Simulation summary

DFT (PBE) run on tetragonal HfW (#123), lattice fixed to that of TiW finished: density of states within about 0.2 eV of the Fermi energy = 0.886 states/eV per atom, average v_F = 5.497 10⁵ m/s